Calculations on Fm-3m Ac(100) on Fm-3m SrSe(100) with r2SCAN+rVV10 yield a shortest distance across of 3.32 Å and an interface dipole of 0.519 eV.
Calculations on I41md TaAs(101) on I4/mcm BaTe2(101), fit 4 with r2SCAN+rVV10 yield a shortest distance across of 2.74 Å and an interface dipole of 0.430 eV.